Simulation summary

| compound | case | theory | remark | result |
|---|---|---|---|---|
| bare ruthenium(0001) | reaction C3H4F3S* → C3H4F3* + S* at a full inhibitor layer of CF3C2H4SH (bound by CF3C2H4SH → C3H4SF3* + ½ H2; 5.7 per nm²), slab cell with a surface area of 1.57 nm² | optB88-vdW//r²SCAN+rVV10 | r2SCAN+rVV10 missed its lab check on layers' densities and losses; the products may lie far above their lowest places | reaction energy with products adsorbed 0.33 eV |
| hydroxylated m-ZrO₂(1̄11) with 4.5 bridging OH/nm² | reaction MoCl5 → MoCl4* + Cl* at a full inhibitor layer of ethanol (bound by EtOH + OH* → C2H5O* + H2O; 4.5 per nm²), in-plane cell area 1.33 nm², pressure of the gas 10 Pa | transition-state theory on rev-vdW-DF2//r²SCAN+rVV10 | not checked against measurements; from a constrained structure, not a true saddle; in the adsorbed product the ligand only bridges to the surface; no saddle was found; the product can fall back, so it assumes a further step that takes 1 s; with estimated vibrations | lg(r_net / s⁻¹) per site, competing pathways excluded, T = 250 °C -7.5; lg(r_net / s⁻¹) per site, competing pathways excluded, T = 400 °C -9.0; lg(r_net / s⁻¹) per site, competing pathways excluded, T = 550 °C -9.9 |